Calculated properties

[DFT-PBEsol] AlB₃N₃As in Pm, No. 6, neutral V_N (site 2 of 3), 32-atom cell, from the pure elements: E_form = 3.60 eV
[DFT-r2SCAN] Rb₂CoNi₂S₄ in Fmmm, No. 69, neutral Sᵢ, 36-atom cell, from the pure elements: E_form = 0.72 eV
[BEEF-vdW] CoNi₂Cu₅ in Pm, No. 6, neutral Ni_Co, 32-atom cell, from the pure elements (remark: doubtful: it includes the strain energy of another functional's geometry): E_form = -0.25 eV
[SOGGA] Ta₄NbV₃C₈ in Pmm2, No. 25, neutral Vac_Ta (site 2 of 3), 32-atom cell, from the pure elements (remark: doubtful: it includes the strain energy of another functional's geometry): E_form = 5.37 eV